Simulation summary

| Crystal | Space group | Case | Method | Remark | Added thermal resistivity at 300 K [m K/kW] |
|---|---|---|---|---|---|
| ZnInGaO4 | R3m | P on O's site, ordered model, (3 Ga + 1 Zn)-coordinated O site, charge -1, no free-carrier scattering, 1e20 defects/cm³, averaged over directions | HSE06 (partly with r2SCAN force constants) + T-matrix and Boltzmann transport | the same calculation in r2SCAN missed its lab check on dopants that give free carriers; the defect's scattering is probably a little low; the real, disordered material conducts heat much less well; probably a little high, from the phonon mesh | 22 |
| β-Si$_3$N$_4$ | - | Ir$_{Si}$, charge state +1, free-carrier scattering neglected, defect concentration 1 × 10²⁰ cm⁻³, directionally averaged | PBEsol (partly with r2SCAN force constants) + T-matrix and Boltzmann transport | the same calculation in r2SCAN missed its lab check on dopants that give free carriers; the defect's scattering is probably a little low; this method makes the pure crystal's conductivity far too high | 16 |